Computed values

According to HSE06+D3, SnO in No. 63 has an energy of formation of -1.20 eV per atom. When SnO (P4/nmm) is measured, the formation enthalpy is -280.7 kJ/mol (298 K).

According to r2SCAN+rVV10, ZnB2O4 in No. 122 has a net moment of 0.00 μB per atom.